Computed values

Ag2AlBSe4 [I-4]
functional: r2SCAN-L
harmonic mean of the directional hole effective masses: 0.818 m0

KTlCu4Nb2S8 [Pm]
functional: r2SCAN
remark: doubtful
harmonic mean of the directional hole effective masses: 1.235 m0

Sr2InBiO6 [C2/m]
functional: HSE06
remark: doubtful
harmonic mean of the directional hole effective masses: 0.716 m0

cubic VAg3Se4 [P-43m]
functional: PBEsol
harmonic mean of the directional hole effective masses: 0.566 m0
Voigt–Reuss–Hill shear modulus: 9.96 GPa
Young's modulus (Voigt–Reuss–Hill average): 26.48 GPa
elastic stiffness constant C11: 48.41 GPa
elastic stiffness constant C12: 14.68 GPa

AgHgPTe4 [Pc]
functional: r2SCAN+D3(BJ)-ATM
harmonic mean of the directional hole effective masses: 0.206 m0

orthorhombic AlGa3As2Sb2 [Pmm2]
functional: SCAN+rVV10
remark: doubtful: the gap is so narrow that the bands may be inverted
harmonic mean of the directional hole effective masses: 0.072 m0

monoclinic HfAg2Br4Cl2 [C2/m]
functional: r2SCAN+rVV10
remark: doubtful
harmonic mean of the directional hole effective masses: 1.210 m0

orthorhombic Al5As3Se3 [Pmm2]
functional: PBEsol
harmonic mean of the directional hole effective masses: 0.847 m0
Voigt–Reuss–Hill shear modulus: 26.04 GPa
Young's modulus (Voigt–Reuss–Hill average): 66.22 GPa
Poisson's ratio νH in the Hill approximation: 0.272
polycrystalline longitudinal sound velocity: 4.685 km s⁻¹
vt (polycrystal): 2.624 km s⁻¹

orthorhombic SnAl2O5 [Cmcm]
functional: PBEsol
remark: doubtful
harmonic mean of the directional hole effective masses: 1.580 m0

Cs2SF4Cl2 [I4/m]
functional: AM05
harmonic mean of the directional hole effective masses: 4.053 m0

orthorhombic Al3Ga2N5 [Imm2]
functional: LDA
remark: doubtful
harmonic mean of the directional hole effective masses: 0.810 m0

monoclinic Ga2Se2S [Cm]
functional: HLE17
remark: doubtful
harmonic mean of the directional hole effective masses: 1.115 m0